Crystal & Space group & System & Theory & Remark & Result \\
\hline
AlHfZr$_{6}$ & P-6m2, hexagonal & - & MACE-MPA-0 (machine-learned potential) & - & bulk modulus B 101 GPa \\
Ti4Pt4In2BiSb & I-4 & +4.5% uniaxial strain along [110] & DFT-PBEsol & without LO-TO splitting & ω$_{max}$(Γ) 253 cm⁻¹ \\